Calculations on BiBr2F [Immm, orthorhombic] with optB86b-vdW yield an atomic volume of 29.8 Å³ per atom.

With DFT-r2SCAN, we obtain for potassium tetracyanothallate(III) (KTl(CN)4) [I41/a, tetragonal] (remark: without LO-TO splitting) a highest phonon wavenumber at q = 0 (without LO–TO splitting) of 2243 cm-1.